DFT results

Compound, Space group, System, Theory, Result
CaCdAsI, Pmm2, +3% uniaxial strain along [001], MACE-MPA-0 (machine-learned potential), strain energy Es 1.840 meV/atom; σ_uniaxial (tensile > 0) 0.548 GPa
Al4P3Sb, Cm, shear strain of +3.6% between the [010] and [001] directions, LAK, strain energy Es 4.909 meV/atom; τ 1.901 GPa